Simulation summary

crystal	system	theory	remark	result
amorphous InGaZnO4	O atom (bonded to 2 In and 2 Zn; 3.24 Å from the defect) at an O vacancy (charge +2; the missing O was bonded to 1 In and 3 Zn; nearest metals Zn at 2.0 Å, In at 2.2 Å, Zn at 2.4 Å, Zn at 2.7 Å and Zn at 3.3 Å)	DFT-r2SCAN	such values missed their lab check; a learned potential made the glass; includes a lasting rearrangement of the glass	¹⁷O quadrupolar coupling constant C_Q 2.44 MHz; EFG asymmetry parameter η 0.64
hydroxylated α-cristobalite SiO$_{2}$(101) (4.9 OH/nm², single silanols)	etch step (*O)3Si(NH2) + HF(g) → (*O)3SiF + NH3(g) (HF replacing NH2), 1.63 nm² cell	transition-state theory on HSE06-D3(BJ)//r2SCAN+rVV10 with a ωB97M-V cluster correction	r2SCAN+rVV10 missed its lab check on barriers	log10(r/s⁻¹) for barrier crossing per vacant site from the gas at 1 Torr and 250 °C -1.0; log10(r/s⁻¹) for barrier crossing per vacant site from the gas at 1 Torr and 600 °C 0.3; log base 10 of the per-second reaction rate constant of the adsorbed species at 25 °C -4.6; log base 10 of the per-second reaction rate constant of the adsorbed species at 250 °C 2.9; log base 10 of the per-second reaction rate constant of the adsorbed species at 600 °C 6.9